Compound, Space group, Case, Functional, Result
Ta3VO10, "Pm, monoclinic", -3% (001) biaxial strain, PET-MAD-S 1.6 (machine-learned potential), strain energy 24.56 meV per atom; average of the two in-plane principal stresses (tension taken as positive) -10.82 GPa
LiAg3Br4, "C2/m, monoclinic", -, PBE, formation energy from the elements -0.68 eV per atom